r2SCAN+rVV10//rev-vdW-DF2 run on reaction Rh(MeCp)(chd)* → Rh(cyclo[C(CH2)CHCHCHCH])(chd)* + H* on Rh(111) precovered with 10.2 H per nm², 1.57 nm² cell, chd: 1,3-cyclohexadiene (remark: the same calculation in rev-vdW-DF2 missed its lab check on clean surfaces' barriers; any barrier to entering the layer is left out; the slab's lower magnetic state isn't used) finished: transition-state energy relative to the gas-phase reactant = -1.26 eV